First-principles data

rhombohedral Ta5V2 (R-3m, no. 166) by WC -> mean density of states in a window of roughly ±0.2 eV centred on E_F 1.494 states/eV per atom
alpha-zirconium by r²SCAN -> mean density of states in a window of roughly ±0.2 eV centred on E_F 0.890 states/eV per atom, ⟨v_F⟩ 3.377 10⁵ m/s, orientationally averaged unscreened plasma frequency 4.035 eV, ħω_p,ab 3.895 eV, Drude plasma frequency for light polarized along c 4.301 eV, directionally averaged resistivity–mean free path product 14.70 10⁻¹⁶ Ω m²
tetragonal MgY2Cu (P4mm, no. 99) by LAK -> mean density of states in a window of roughly ±0.2 eV centred on E_F 1.178 states/eV per atom, ⟨v_F⟩ 3.316 10⁵ m/s
orthorhombic InTeS (Cmcm, no. 63), pressure: 3 GPa by WC (remark: doubtful: the result may owe much to the strain of another method's geometry) -> mean density of states in a window of roughly ±0.2 eV centred on E_F 0.204 states/eV per atom